MgSnIBr5, sheet
functional: PBE+D3
remark: doubtful: it includes the strain energy of another functional's geometry
enthalpy of mixing from the two-dimensional end members MgSnBr6 and MgSnI6 of the same structure type: 2.392 meV/atom

BrI5MgSn, 2D sheet
functional: DFT-PBE
remark: doubtful: the cell and its end members may not have kept one structure
enthalpy of mixing from the two-dimensional end members MgSnBr6 and MgSnI6 of the same structure type: 1.733 meV/atom